Computed values

According to r2SCAN, LiCaPdF6 [P42nm] has an avg. Bader vol. (Li) of 3.3 Å3, an avg. Bader vol. (Ca) of 11.7 Å3, an avg. Bader vol. (Pd) of 12.4 Å3 and an avg. Bader vol. (F) of 15.0 Å3. According to r2SCAN, MgAg5Ga6 [C2/m] has an avg. Bader vol. (Mg) of 6.2 Å3, an avg. Bader vol. (Ag) of 19.0 Å3 and an avg. Bader vol. (Ga) of 17.6 Å3. According to r2SCAN, Sc8As3Se4S [R-3m] has an avg. Bader vol. (Sc) of 11.2 Å3, an avg. Bader vol. (As) of 29.4 Å3, an avg. Bader vol. (Se) of 29.6 Å3 and an avg. Bader vol. (S) of 26.0 Å3. At the r2SCAN level, ZrGa2Al [I-4m2] shows an avg. Bader vol. (Zr) of 15.3 Å3, an avg. Bader vol. (Ga) of 19.6 Å3 and an avg. Bader vol. (Al) of 14.6 Å3. At the r2SCAN+U level, Sr2DyPuO6 [P21/c] shows an avg. Bader vol. (Sr) of 17.0 Å3, an avg. Bader vol. (Dy) of 13.3 Å3, an avg. Bader vol. (Pu) of 14.5 Å3 and an avg. Bader vol. (O) of 15.0 Å3. At the r2SCAN level, melilite-type Nd2Be2SiO7 shows an avg. Bader vol. (Nd) of 16.0 Å3, an avg. Bader vol. (Be) of 1.4 Å3, an avg. Bader vol. (Si) of 2.8 Å3 and an avg. Bader vol. (O) of 14.1 Å3. At the r2SCAN+rVV10 level, HgC2NH2I2 [P-1] shows an avg. Bader vol. (Hg) of 25.7 Å3, an avg. Bader vol. (C) of 9.9 Å3, an avg. Bader vol. (N) of 14.1 Å3, an avg. Bader vol. (H) of 6.5 Å3 and an avg. Bader vol. (I) of 48.9 Å3. At the r2SCAN level, L21 Ni2TiSn shows an avg. Bader vol. (Ni) of 14.0 Å3, an avg. Bader vol. (Ti) of 10.0 Å3 and an avg. Bader vol. (Sn) of 17.8 Å3. At the r2SCAN level, LaPtAl5 [P4/mmm] shows an avg. Bader vol. (La) of 21.5 Å3, an avg. Bader vol. (Pt) of 40.4 Å3 and an avg. Bader vol. (Al) of 14.9 Å3. At the r2SCAN level, CsNO2 [P3121] shows an avg. Bader vol. (Cs) of 35.8 Å3, an avg. Bader vol. (N) of 12.1 Å3 and an avg. Bader vol. (O) of 16.2 Å3. At the r2SCAN level, Mg2Rh5PdB2 [P4/mbm] shows an avg. Bader vol. (Mg) of 5.5 Å3, an avg. Bader vol. (Rh) of 18.1 Å3, an avg. Bader vol. (Pd) of 15.7 Å3 and an avg. Bader vol. (B) of 7.0 Å3. At the r2SCAN level, Sc4Pd3Zn2 [C2/m] shows an avg. Bader vol. (Sc) of 11.6 Å3, an avg. Bader vol. (Pd) of 25.1 Å3 and an avg. Bader vol. (Zn) of 19.5 Å3. According to r2SCAN, Sc2IrPt [P4/mmm] has an avg. Bader vol. (Sc) of 9.8 Å3, an avg. Bader vol. (Ir) of 24.5 Å3 and an avg. Bader vol. (Pt) of 24.5 Å3. According to r2SCAN, Rh3Ir [Cmmm] has an avg. Bader vol. (Rh) of 13.4 Å3 and an avg. Bader vol. (Ir) of 15.1 Å3. According to r2SCAN, W2Al3Ge [P1] has an avg. Bader vol. (W) of 25.2 Å3, an avg. Bader vol. (Al) of 7.4 Å3 and an avg. Bader vol. (Ge) of 17.5 Å3. According to r2SCAN+rVV10, Ca2YScTe4 [P2/m] has an avg. Bader vol. (Ca) of 14.5 Å3, an avg. Bader vol. (Y) of 16.9 Å3, an avg. Bader vol. (Sc) of 13.3 Å3 and an avg. Bader vol. (Te) of 43.5 Å3. At the r2SCAN level, Sc6Au2ON [Fm-3m] shows an avg. Bader vol. (Sc) of 11.1 Å3, an avg. Bader vol. (Au) of 37.2 Å3, an avg. Bader vol. (O) of 11.9 Å3 and an avg. Bader vol. (N) of 13.4 Å3. According to r2SCAN, SnNb3S6 [P63/mcm] has an avg. Bader vol. (Sn) of 24.2 Å3, an avg. Bader vol. (Nb) of 13.1 Å3 and an avg. Bader vol. (S) of 24.6 Å3. At the r2SCAN level, Ni4ZnAl5 [P4/mmm] shows an avg. Bader vol. (Ni) of 18.1 Å3, an avg. Bader vol. (Zn) of 17.5 Å3 and an avg. Bader vol. (Al) of 6.7 Å3. At the r2SCAN level, Sc2Se3 [Fddd] shows an avg. Bader vol. (Sc) of 10.7 Å3 and an avg. Bader vol. (Se) of 33.3 Å3. According to r2SCAN, Ac3BiSn4O14 [R-3m] has an avg. Bader vol. (Bi) of 18.2 Å3, an avg. Bader vol. (Ac) of 20.7 Å3, an avg. Bader vol. (Sn) of 10.4 Å3 and an avg. Bader vol. (O) of 14.1 Å3. At the r2SCAN+rVV10 level, RbLiGa2Cl8 [R-3] shows an avg. Bader vol. (Rb) of 28.5 Å3, an avg. Bader vol. (Li) of 3.8 Å3, an avg. Bader vol. (Ga) of 10.9 Å3 and an avg. Bader vol. (Cl) of 30.7 Å3. At the r2SCAN level, Zr5Ti5Sn6 [Amm2] shows an avg. Bader vol. (Zr) of 18.8 Å3, an avg. Bader vol. (Ti) of 13.0 Å3 and an avg. Bader vol. (Sn) of 28.6 Å3. At the r2SCAN+rVV10 level, PbHCl3 [P-1] shows an avg. Bader vol. (Pb) of 25.2 Å3, an avg. Bader vol. (H) of 3.3 Å3 and an avg. Bader vol. (Cl) of 32.1 Å3.